First-principles data

Crystal	Symmetry	Case	Theory	Remark	Result
Cu1 Ga2 Rh1 (110)	No. 225	-	RPBE	-	E_ads(N) from RPBE 1.10 eV
Cd4 Hg1 Te5	No. 160	B(i) defect	r2SCAN+rVV10	may include the filling of a band	E_bind (single B interstitial) -2.75 eV
ThPt2Al2	P4/nmm	-	r2SCAN meta-GGA	-	mean atomic volume 19 A^3/atom
Ca1 In1 (211)	No. 221	-	r2SCAN meta-GGA	-	E_vac − EF 3.3 eV
Ge1 Sb4 Si1 Zn2	No. 82	-	HSE06 hybrid DFT	-	calculated E_gap 0.7 eV
cubic Sr2Si	No. 225	-	r2SCAN meta-GGA	-	net magnetic moment μ 0.0 μB/atom
I3 In1 Mg1	No. 63	-	r2SCAN+rVV10	-	net magnetic moment μ 0.0 μB/atom
TiMoN2	Pmmn	(001) surface	r2SCAN meta-GGA	-	r²SCAN adsorption energy E_ads of molecularly adsorbed H2O -0.77 eV